Calculated properties

## TS of the protolysis SiClI(CH3)2(g) + HI(g) → SiClI2CH3(g) + CH4(g), reaction path with spin multiplicity 1
ωB97X-D3(BJ) results
d(H–C) of the forming bond: 1.23 Å
Mayer bond order of the forming H-C bond: 0.51

## TS of the protolysis B(CH3)3(g) + HI(g) → BI(CH3)2(g) + CH4(g), reaction path with spin multiplicity 1
ωB97X-D3(BJ) results
d(H–C) of the forming bond: 1.45 Å
Mayer bond order of the forming H-C bond: 0.30

## product-side complex in the gas-phase protolytic ligand exchange Rh(CH2CHCH2)(CO)2 + CH3CH2OH → Rh(CH3CH2O)(CO)2 + CH3CHCH2, multiplicity = 1
ωB97X-D3(BJ) results
H–C distance (bond formed in the reaction): 1.10 Å
Mayer bond order of the new H–C bond made by the reaction: 0.96

## transition state of the gas-phase protolysis Ni(CH2CHCH2)Cp + PH3 → Ni(PH2)Cp + CH3CHCH2, reaction path with spin multiplicity 1
ωB97X-D3(BJ) results
d(H–C) of the forming bond: 1.42 Å
Mayer bond order of the forming H-C bond: 0.46

## the transition state of the gas-phase protolysis W(CH3)4(NH2)2 + NH3 → W(CH3)3(NH2)3 + CH4, singlet path
ωB97X-D3(BJ) results
d(H–C) of the forming bond: 1.36 Å
Mayer bond order of the forming H-C bond: 0.50